formula & space group & case & functional & electron work function [eV] \\
\hline
Zr2IrPtSi2 & Pmn21 & (010) surface, 13.1 Å film & HSEsol & 5.01 \\